Computed values

At the r2SCAN+rVV10 level, NaLiBeO2 in Pbcm shows a volume per atom of 9 Å^3/atom.

At the r2SCAN level, Ca2EuSbN in P4/mmm shows a calculated band gap E_g of 0.0 eV.

At the r2SCAN+rVV10 level, tetragonal CdCe2N2Te2 in P4_2/nmc shows a bulk modulus K of 70 GPa.

At the r2SCAN+U level, monoclinic MnNa3F6 in P2_1/c shows a ρ of 3.19 g/cm^3 and an E_hull (compound itself excluded from the hull) of -1 meV per atom.

At the G₀W₀@r2SCAN level, orthorhombic KP4N7 in Pnma shows an offset of the lowest direct bandgap above the fundamental bandgap in one-shot GW before excitonic corrections of 0.04 eV.

According to r2SCAN+U, rhombohedral MnSr4O5 in R-3m has a ρ of 4.83 g/cm^3 and an E_hull (compound itself excluded from the hull) of 90 meV per atom.

According to PBE, orthorhombic PrBaAgSe3 in Cmcm has a volume per atom of 29 Å^3/atom.

According to r2SCAN, hexagonal Au2Rb in P6/mmm has a volume per atom of 30 Å^3/atom.